Calculated properties

amorphous 3:1:1 indium-gallium-zinc oxide, O atom (bonded to 3 In and 1 Ga at 1.85 to 2.30 Å), no defects, quench #2; r2SCAN meta-GGA (remark: such values missed their lab check; a learned potential made the glass); ¹⁷O quadrupolar coupling constant C_Q 3.24 MHz; asymmetry parameter of the nuclear quadrupole interaction 0.07
lone aluminum (Al) atom on free-standing pristine monolayer 1H-WSe<sub>2</sub>, lattice stretched 6% in both in-plane directions, adsorbed state, relaxed; r²SCAN+rVV10 (remark: the spin state depends on the k-mesh); Hirshfeld spin population of Al, N↑ − N↓ 0.01 Bohr magnetons; total magnetic moment 1 Bohr magnetons
gaseous Co(MeCp)H, name: hydrido(methylcyclopentadienyl)cobalt; r²SCAN-D4//ωB97X-D3(BJ) (remark: not checked against measurements); vertical ionisation energy (VIE) 7.89 eV; adiabatic ionization potential with rearrangement of the cation 7.37 eV; E(neutral) − E(anion) with both at the neutral equilibrium geometry 0.98 eV; adiabatic EA 1.13 eV; VDE of the anion 1.23 eV
In<sub>4</sub>AsP<sub>3</sub> in #215, Sn<sub>P</sub> center, ordered alloy; DD-RSH-CAM (remark: unreliable, as a larger cell changes the relaxation energy greatly; this method missed its lab check on levels); relaxation energy E<sub>rel</sub> (electron capture, initial charge 0) 0.21 eV; average phonon energy ⟨ħω⟩ for electron trapping at a defect of charge 0 20 meV
α-quartz SiO<sub>2</sub> in #154, C<sub>Si</sub>-C<sub>O</sub> complex, charge +2, C1 symmetry, local vibrational mode: the highest of 4; r2SCAN meta-GGA (remark: its lab check passed, but had no case like this); change in harmonic wavenumber when both of the defect's carbon-12 atoms are replaced by carbon-13 -41.8 cm^-1
monoclinic HfO2 in P21/c, Co on Hf's site, net spin 4 μB at charge -1 and 3 μB at charge -2; HISS (remark: such barriers missed their lab check, and real ones can be far lower); Marcus electron-capture barrier, q = -1 2.20 eV
solid Co2(C8H12O)(CO)6 (C8H12O has SMILES C#CC1(O)CCCCC1), P-1 phase, molecular solid, 4 formula units in each primitive cell; PBE0-D4//rev-vdW-DF2 (remark: the same calculation in rev-vdW-DF2 missed its lab check on differences between like compounds); electronic sublimation energy (no vibrational corrections) 104.7 kJ/mol; Δ<sub>sub</sub>H at 298 K (approximated by static Δ<sub>sub</sub>E − 2RT) 99.8 kJ/mol; change in D4 dispersion energy on sublimation (static, gas minus crystal) 114.7 kJ/mol
gas-phase dissociation SnMe(OH)⁻ → SnMe + OH⁻; ωB97M-V//ωB97X-D3(BJ) (remark: not checked against measurements); dissociation energy at 0 K 2.80 eV
molybdenum interstitial in amorphous Nb<sub>2</sub>O<sub>5</sub>, defect charge +1, E<sub>F</sub> at mid-gap, mean over cells (lowest-energy site in each); DD-PBE0 on r²SCAN geometries (remark: not checked against measurements; a learned potential made the glass); solution energy relative to a free Mo atom -5.98 eV
MoO<sub>2</sub>Cl<sub>2</sub> on clean Al(111), coverage 0.91 per nm², reacted: split into MoCl (on Al), 2 × O (on Al) and Cl (on Al), 2 Mo-O and 1 Mo-Cl bonds opened; r²SCAN+rVV10 (remark: this method missed its lab check; other products may be lower); reaction energy for chemisorption from the gas, with reaction at the surface (negative = exothermic) -3.47 eV
Mo(110) (clean surface), MoO2Cl2 adsorbed on a full inhibitor layer of benzotriazole (bound by benzotriazole → C6H5N3*; 2.0 per nm²), less one molecule per cell,, lateral cell area: 1.54 nm²; r²SCAN+rVV10 (remark: not checked against measurements); molecular E<sub>ads</sub>, negative for exothermic adsorption -4.98 eV
amorphous 2:1:2 indium-gallium-zinc oxide, O atom (bonded to 3 In and 1 Zn; 2.65 Å from the defect) at an O vacancy holding two H (charge +2; as one H on metal and a hydroxyl; the missing O was bonded to 3 In and 1 Ga; nearest metals Ga at 1.8 Å, In at 2.3 Å, In at 2.5 Å, In at 2.5 Å and Ga at 3.6 Å); r2SCAN meta-GGA (remark: such values missed their lab check; a learned potential made the glass); ¹⁷O quadrupolar coupling constant C_Q -1.53 MHz; asymmetry parameter of the nuclear quadrupole interaction 0.79